Computed values

r2SCAN+rVV10 predicts that P21/c monoclinic HfO2 with 12.5% Al and 6.25% Ce cation-site substitution and 3.12% compensating O-site vacancies (stress-free, Hf26Al4Ce2O62 SQS supercell, one configuration) has a Q_Bader(Al), mean of 2.59 e, a Q_Bader(Hf), mean of 2.72 e, a Q_Bader(Ce), mean of 2.39 e and a Q_Bader(O), mean of -1.38 e.

r2SCAN+rVV10 predicts that wurtzite AlN with Mg on 16.7% of the cation sites and Zr on 16.7% of the cation sites ((0001) film at -1% biaxial strain, one quasi-random Al32Mg8Zr8N48 cell) has a Q_Bader(Al), mean of 2.49 e, a Q_Bader(Mg), mean of 1.69 e, a Q_Bader(Zr), mean of 2.28 e and a Q_Bader(N), mean of -2.32 e.

r2SCAN+rVV10 predicts that P42/nmc-phase HfO2 whose cation sites are 6.25% Al and whose O sites are 1.56% vacant, the vacancies compensating the dopant (film constrained in plane to the (111) net of the polar phase, biaxially strained by -3%, own lowest-energy orientation, alloy modeled by one Hf30Al2O63 SQS) (remark: the tetragonal cell is distorted, and is tetragonal only on average) has a Q_Bader(Al), mean of 2.58 e, a Q_Bader(Hf), mean of 2.72 e and a Q_Bader(O), mean of -1.38 e.

r2SCAN+rVV10 predicts that zinc and hafnium co-doped AlN, rocksalt phase, at 16.7% and 16.7% of the cation sites, respectively (stress-free, Al32Zn8Hf8N48 SQS supercell, one configuration) has a Q_Bader(Al), mean of 2.53 e, a Q_Bader(Hf), mean of 2.40 e, a Q_Bader(Zn), mean of 1.18 e and a Q_Bader(N), mean of -2.28 e.